Measurements on CsBi4Te6 (C2/m) find a band gap of 0.08 eV (approximate). With B3LYP, we obtain for CsBi4Te6 (space group C2/m) (on the r2SCAN+rVV10 structure) (remark: it relaxed far from the starting structure) a theoretical band gap of 1.08 eV. With LC-ωPBE, we obtain for antifluorite Na2Se (space group Fm-3m) (on the r2SCAN+rVV10 structure) a theoretical band gap of 7.63 eV.